Calculated properties

monoclinic zirconium dioxide, substitutional strontium impurity at the zirconium site neighboring a substitutional niobium impurity at the zirconium site, charge 0, spin 1/2, about C1 symmetry, nucleus: Zr with 7 O at 2.03 to 2.25 Å, 3.12 Å from the atom with the most spin; PBEsol on HSE06 geometries (remark: this charge is never the stable one); quadrupole interaction constant eQV_zz/h for zirconium-91: -23.8 MHz; atomic spin population (Voronoi partitioning): -0.003 electrons